Calculated properties

With r2SCAN, we obtain for an O atom (neighbours Ga at 1.84 Å (which has 5 O), Zn at 1.88 Å (4 O), In at 2.09 Å (5 O); 2.75 Å from the defect) at interstitial H (charge -1; as H on metal; nearest metals In at 1.9 Å, In at 1.9 Å, Ga at 3.2 Å, Ga at 3.2 Å and Zn at 3.3 Å) in low-density amorphous structure of InGaZnO4 at 4.75 grams per cubic centimetre (remark: not checked against measurements; a learned potential made the glass; usually not the lowest form at this charge; includes a lasting rearrangement of the glass; without the cell's charged background, about 0.2 eV higher per unit of positive charge; with the core hole its sign may differ) an initial-state O 1s binding-energy shift (relative to its element's mean in the defect-free film) of -0.80 eV and an initial-state O 1s binding-energy shift (relative to the same atom without the defect) of -1.41 eV.